Calculated properties

Crystal	Case	Theory	Remark	Result
SiH3CH3(ads) → SiH2CH3(ads) + H(ads) on WSi2(112) (tetragonal, Si termination, O precoverage 12.9 nm⁻²)	cell cross-section 1.24 nm^2	rev-vdW-DF2	the surface itself rearranges; may include a further rebuilding of the surface	stretched Si-H bond length in the TS geometry (bond breaking) 1.96 angstrom; absolute value of the transition-state imaginary frequency, frozen slab 236 cm⁻¹; q_Bader(ads) at the TS -0.25 e; zero-point energy contribution to the forward activation barrier -0.06 eV
SiH2I2* dissociation into SiHI2* and H* on Si-terminated TaSi2(10-12) with 9.2 preadsorbed Cl atoms per nm²	cell cross-section 1.53 nm^2	rev-vdW-DF2	the layer has a lower arrangement that the search missed; the surface itself rearranges; counts from the reactant's rearranged layer; the top may be too high, as its layer is in a higher form than the reactant's; may include a further rebuilding of the surface; the layer is metastable	stretched Si-H bond length in the TS geometry (bond breaking) 1.91 angstrom; absolute value of the transition-state imaginary frequency, frozen slab 862 cm⁻¹; q_Bader(ads) at the TS -0.23 e; zero-point energy contribution to the forward activation barrier -0.10 eV
Si3H8(ads) → SiH3SiHSiH3(ads) + H(ads) on C54 TiSi2(111) (Si termination, N(CH3)2 precoverage 3.7 nm⁻²)	cell cross-section 1.36 nm^2	rev-vdW-DF2	the layer rearranges into a higher form than its reference, and a lower one may exist	stretched Si-H bond length in the TS geometry (bond breaking) 2.15 angstrom; absolute value of the transition-state imaginary frequency, frozen slab 423 cm⁻¹; q_Bader(ads) at the TS -0.87 e; zero-point energy contribution to the forward activation barrier -0.04 eV
transfer of one hydrogen atom from SiH2I2* to the surface, leaving SiHI2*, on Co/Si-terminated CoSi(100) with Si preadsorbed at an areal density of 13.7 nm⁻²	cell cross-section 1.17 nm^2	rev-vdW-DF2	-	stretched Si-H bond length in the TS geometry (bond breaking) 1.58 angstrom; absolute value of the transition-state imaginary frequency, frozen slab 192 cm⁻¹; q_Bader(ads) at the TS -0.23 e; zero-point energy contribution to the forward activation barrier -0.06 eV
the reaction Si2H6* → SiH3SiH2* + H* on Ni/Si-terminated NiSi(111) precovered with 1.9 (EtCp) per nm²	1.54 nm² cell	rev-vdW-DF2	-	stretched Si-H bond length in the TS geometry (bond breaking) 1.91 angstrom; absolute value of the transition-state imaginary frequency, frozen slab 127 cm⁻¹; q_Bader(ads) at the TS -0.43 e; zero-point energy contribution to the forward activation barrier -0.08 eV
SiH3Cl(ads) → SiH2Cl(ads) + H(ads) on Si-terminated IrSi(011), axes b < a < c, at an F precoverage of 10.2 nm⁻²	cell cross-section 1.57 nm^2	rev-vdW-DF2	the layer has a lower arrangement that the search missed; the saddle has no imaginary mode on a rigid slab; the surface itself rearranges; counts from the reactant's rearranged layer; the top may be too high, as its layer is in a higher form than the reactant's; the search may have missed a lower arrangement of the layer; may include a further rebuilding of the surface; DFT didn't follow the whole path	stretched Si-H bond length in the TS geometry (bond breaking) 1.61 angstrom; q_Bader(ads) at the TS 0.26 e; zero-point energy contribution to the forward activation barrier 0.00 eV
the reaction Si2H6* → SiH3SiH2* + H* on Ni-terminated δ-Ni2Si(100) (axes b < a < c) precovered with 5.7 CO per nm²	1.05 nm² cell	rev-vdW-DF2	-	stretched Si-H bond length in the TS geometry (bond breaking) 2.15 angstrom; absolute value of the transition-state imaginary frequency, frozen slab 450 cm⁻¹; q_Bader(ads) at the TS 0.45 e; zero-point energy contribution to the forward activation barrier -0.06 eV